Crystal	Case	Method	Remark	Initial-state Zn 1s binding-energy shift (relative to its element's mean in the defect-free film) [eV]
amorphous InGaZnO4 quenched at 3 K/ps	Zn atom (neighbours O at 1.87, 1.92, 1.98 and 2.04 Å; nearest metal Zn at 3.11 Å), pristine structure from quench run 5	r2SCAN	not checked against measurements; a learned potential made the glass	-0.60